Computed values

* low-density amorphous InGaZnO₄ (5.24 g/cm³), O atom (bonded to 1 In, 1 Ga and 1 Zn; 3.53 Å from the defect) at interstitial H (charge -1; as H on metal; nearest metals Zn at 1.6 Å, Zn at 1.7 Å, In at 3.3 Å, Zn at 3.4 Å and Zn at 3.4 Å): HSE06 on r²SCAN geometries (remark: such values missed their lab check; a learned potential made the glass; usually not the lowest form at this charge) quadrupole coupling C_Q of ¹⁷O 5.40 MHz
* a-In–Ga–Zn–O with cation ratio In:Ga:Zn = 3:1:2, O atom (bonded to 2 In and 1 Ga; 3.85 Å from the defect) at interstitial H (charge +1; as a hydroxyl; nearest metals Ga at 2.7 Å, In at 2.8 Å, In at 2.8 Å, In at 2.8 Å and Zn at 2.9 Å): HSE06 on r²SCAN geometries (remark: such values missed their lab check; a learned potential made the glass; includes a lasting rearrangement of the glass) quadrupole coupling C_Q of ¹⁷O 4.02 MHz
* a-In–Ga–Zn–O with cation ratio In:Ga:Zn = 4:1:1, O atom (bonded to 3 In at 2.07 to 2.13 Å), quenched structure 2, no defects: LAK on r²SCAN geometries (remark: such values missed their lab check; a learned potential made the glass) quadrupole coupling C_Q of ¹⁷O 3.64 MHz
* a-In–Ga–Zn–O with cation ratio In:Ga:Zn = 2:1:1, O atom (bonded to 3 In; to 4 In without the defect; 2.91 Å from the defect) at an O vacancy (charge +2; the missing O was bonded to 2 In and 1 Ga; nearest metals In at 2.3 Å, Ga at 2.4 Å, In at 2.4 Å, In at 2.7 Å and Ga at 3.5 Å): r2SCAN (remark: such values missed their lab check; a learned potential made the glass; includes a lasting rearrangement of the glass) quadrupole coupling C_Q of ¹⁷O 4.08 MHz, field-gradient asymmetry η 0.53
* a-In–Ga–Zn–O with cation ratio In:Ga:Zn = 2:1:2, O atom (bonded to 1 In, 1 Ga and 3 Zn at 1.86 to 2.49 Å), quenched structure 4, no defects: r2SCAN (remark: such values missed their lab check; a learned potential made the glass; the sign means little, as η is near 1) quadrupole coupling C_Q of ¹⁷O -1.67 MHz, field-gradient asymmetry η 0.95
* a-In–Ga–Zn–O with cation ratio In:Ga:Zn = 4:2:3, O atom (bonded to 2 In and 1 Ga; 2.74 Å from the defect) at an O vacancy holding one H (charge -1; as H on metal; the missing O was bonded to 1 In, 1 Ga and 2 Zn; nearest metals In at 1.4 Å, In at 2.1 Å, In at 2.1 Å, Zn at 3.0 Å and Ga at 3.4 Å): HSE06 on r²SCAN geometries (remark: such values missed their lab check; a learned potential made the glass; metals trap two of the electrons, and in HSE06 such forms are almost never as stable as charge +1) quadrupole coupling C_Q of ¹⁷O 5.04 MHz
* a-In–Ga–Zn–O with cation ratio In:Ga:Zn = 1:4:1, O atom (bonded to 3 Ga; 1.72 Å from the defect) at interstitial H (charge -1; as a hydroxyl; nearest metals Ga at 2.4 Å, Ga at 2.4 Å, Ga at 2.4 Å, Ga at 2.5 Å and Ga at 2.8 Å): r2SCAN (remark: such values missed their lab check; a learned potential made the glass; it may ionize in a larger cell; metals trap two of the electrons, and in HSE06 such forms are almost never as stable as charge +1) quadrupole coupling C_Q of ¹⁷O 4.28 MHz, field-gradient asymmetry η 0.64
* a-In–Ga–Zn–O with cation ratio In:Ga:Zn = 1:1:4, O atom (bonded to 2 In and 1 Ga; 3.45 Å from the defect) at interstitial H (charge +1; as a hydroxyl; nearest metals Zn at 2.3 Å, Zn at 2.5 Å, Zn at 2.5 Å, In at 2.6 Å and Ga at 2.7 Å): HSE06 on r²SCAN geometries (remark: such values missed their lab check; a learned potential made the glass) quadrupole coupling C_Q of ¹⁷O 4.71 MHz